DFT results

a-InGaZnO4 cooled at a rate of 3 × 10¹² K/s, O atom (of a hydroxyl; neighbours Ga at 1.87 Å (which has 4 O), Zn at 2.00 Å (4 O); H at 0.989 Å; 0.99 Å from the defect) at interstitial H (charge +1; as a hydroxyl; nearest metals Ga at 2.3 Å, Zn at 2.4 Å, Zn at 2.5 Å, Ga at 2.6 Å and Zn at 3.2 Å)
functional: r2SCAN
remark: such values missed their lab check; a learned potential made the glass
oxygen-17 quadrupolar coupling C_Q: 6.24 MHz
EFG asymmetry parameter η: 0.53